r2SCAN run on monoclinic SnCa₂Sr₂S₅ (No. 12) finished: ΔHf = -2.02 eV/atom